Computed values

compound; symmetry; case; functional; remark; surface energy [J/m²]
NiRu4Y5(110) surface; P4/mmm; slab thickness = 9.5 Å; HSE; doubtful: it includes the strain energy of another functional's geometry; 1.68
Zn5Hf4Ca(101) surface; P4/mmm; slab thickness = 13.0 Å; PET-MAD-S 1.6 (machine-learned potential); -; 1.80
PtSr2H6(110) surface; Cmce; slab thickness = 7.7 Å; r²SCAN; -; 0.65
SrHN; Pnma; (001) surface, 11.1 Å film; HSEsol; doubtful: it includes the strain energy of another functional's geometry; 0.43
Au3GeSb(010) surface; P-1; slab thickness = 6.2 Å; r²SCAN; doubtful; 0.42
SnAg5Mg4(110) surface; P4/mmm; slab thickness = 4.8 Å; GGA-PBEsol; -; 0.78
Mo4W3Ta4(110) surface; C2/m; slab thickness = 8.9 Å; HSE; doubtful: it includes the strain energy of another functional's geometry; 3.34
Ni2FeMn(110) surface; Pmmm; slab thickness = 4.0 Å; PET-OMat-S (machine-learned potential); "not the ground state; doubtful: the cells may differ in a second way, such as a distortion that only some of them made, so their differences needn't come from the stated change"; 1.83
WTi3Mo2C6; C2/m; (100) surface, 4.6 Å film; r²SCAN; -; 3.26
CuMo(101) surface; P4/mmm; slab thickness = 8.7 Å; HSE; doubtful: it includes the strain energy of another functional's geometry; 2.14
Ni2Co(001) surface; Immm; slab thickness = 11.0 Å; GGA-PBEsol; -; 2.79
Ag2S3; Fdd2; (100) surface, 12.0 Å film; GGA-PBEsol; -; 0.46
famatinite-type Ga3InN4(100) surface; -; slab thickness = 11.6 Å; HSE; -; 2.28
Pb3SeTe2(010) surface; Pmmn; slab thickness = 9.5 Å; HSE; -; 0.19
AlCuPt2(100) surface; I4/mmm; slab thickness = 8.0 Å; r²SCAN; -; 2.07
Ga2Pt4Ca3(001) surface; C2/m; slab thickness = 16.9 Å; SevenNet-l3i5 (machine-learned potential); -; 0.76
Cu3Au(100) surface; I4/mmm; slab thickness = 3.7 Å; r2SCAN+SOC; doubtful: it includes the strain energy of another functional's geometry; 1.56
BiRh6Mg5(010) surface; Cmmm; slab thickness = 6.6 Å; PET-OMAD-S (machine-learned potential); -; 1.72
HgCaO2(11-20) surface; P6_3/mmc; slab thickness = 3.6 Å; HISS; doubtful: it includes the strain energy of another functional's geometry; 0.48
NbPd4; I4/m; (100) surface, 9.4 Å film; GGA-PBEsol; -; 2.31
NiIrO4(001) surface; P2/c; slab thickness = 5.0 Å; r²SCAN; -; 1.24
ZnAg2Mg(110) surface; Fm-3m; slab thickness = 11.3 Å; HSE; doubtful: it includes the strain energy of another functional's geometry; 0.91
SnZr4C2Se(11-20) surface; P-6m2; slab thickness = 5.1 Å; GGA-PBEsol; -; 2.12
3R-CaGe2(11-20) surface; -; slab thickness = 7.9 Å; PET-OMAD-S (machine-learned potential); -; 0.95
Pt3Cs2Te4(110) surface; Fmmm; slab thickness = 12.1 Å; PET-OMAD-S+D3(BJ) (machine-learned potential); -; 0.90
TiTl2LiCl6(10-10) surface; P-3m1; slab thickness = 5.9 Å; PET-OMat-S (machine-learned potential); -; 0.05
InRbP(010) surface; C2/m; slab thickness = 10.4 Å; GGA-PBEsol; -; 0.51
Mg2PtAl; P63/mmc; (11-20) surface, 10.9 Å film; r²SCAN; -; 1.37
LiMgH3; R-3; (11-20) surface, 5.0 Å film; r²SCAN; -; 0.61
GaAlSb2; I-42d; (110) surface, 17.4 Å film; r²SCAN; -; 0.62
GeSiC(110) surface; I4_1md; slab thickness = 4.7 Å; r²SCAN; -; 1.12
Ni2PtCo3Fe4(110) surface; P4mm; slab thickness = 4.0 Å; MACE-MPA-0 (machine-learned potential); -; 1.98